{"formula": "substrate-free ZrO2 film 6 cation layers thick, cut parallel to the (-111) plane of the monoclinic P21/c crystal", "case": "bare, doped with 1 Ti for Zr per 44 Å² cell, dopants in the outermost cation layer", "xc": "LDA on r²SCAN+rVV10 geometries", "remark": "the same calculation in r2SCAN+rVV10 missed its lab check", "titanium segregation energy E_seg (zero at mid-film, negative = more stable) [eV per Ti]": -0.170}
{"formula": "a free-standing (001) film of 6 cation layers cut from monoclinic (P21/c) HfO2", "case": "2×1 cell, bare, doped with 1 Ti for Hf per 53 Å² cell, dopants in the outermost cation layer", "xc": "r²SCAN+rVV10", "remark": "this method missed its lab check", "titanium segregation energy E_seg (zero at mid-film, negative = more stable) [eV per Ti]": -0.595}
{"formula": "polar o-phase (Pca21) Hf0.5Zr0.5O2 (100) film with 6 layers of metal ions and vacuum on both sides", "case": "polar axis c, Hf and Zr in alternate planes, 1×2 cell, bare, doped with 1 Ti for Hf per 51 Å² cell, dopants in the outermost cation layer at the face with the lower vacuum level before doping", "xc": "LDA on r²SCAN+rVV10 geometries", "remark": "the same calculation in r2SCAN+rVV10 missed its lab check; the doped film is only metastable with the dopants in the middle", "titanium segregation energy E_seg (zero at mid-film, negative = more stable) [eV per Ti]": -0.875}